Simulation summary

* a free-standing (111) film of 3 cation layers cut from cubic (Fm-3m) ZrO2, bare, held to its symmetry: r2SCAN+rVV10 (remark: not checked against measurements; keeps its phase only while its symmetry is held) surface energy (mean of both faces) 1.27 J m-2, E_rel (reference: bulk monoclinic P21/c) 730.7 meV per cation, energy relative to the most stable structure found for this film 20 meV per cation, absolute vacuum-level difference between the two surfaces 0.00 eV
* free-standing (100) slab of antipolar orthorhombic (Pbca) Hf0.5Zr0.5O2 with 6 cation layers, planes indexed in a 10.0 × 5.2 × 5.1 Å lattice, alternating hafnium and zirconium planes, NH replacing oxygen at 1 site(s) per 27 Å² on each face: HSE06 on r2SCAN+rVV10 geometries (remark: not checked against measurements) surface energy (mean of both faces, relative to the crystal and free NH3 and H2O at 0 K) 2.52 J m-2, E_rel w.r.t. bulk monoclinic P21/c, NH3(g) and H2O(g) at 0 K 749.4 meV per cation, energy of the uncleaved crystal above the bulk monoclinic phase (space group P21/c) 55.4 meV per cation, E(products) − E(reactants) per O replaced by NH when the bare slab reacts with NH3 and liberates H2O 1.113 eV